DFT results

crystal; symmetry; functional; B0 [GPa]
La2YMg3; P4/mmm; DFT-r2SCAN; 37
CuAuF6; #14; DFT-r2SCAN; 28
CsC2N7O6; #2; DFT-r2SCAN; 9
SmRu4Sn6; #121; DFT-r2SCAN; 130